[r2SCAN+rVV10 with HSE06 band edges] R-3m NaErS2(10-14) on P4/nmm PbClF(001) (remark: 4f levels left out): valence offset (film less substrate) = 1.65 eV, conduction offset (film less substrate) = 0.497 eV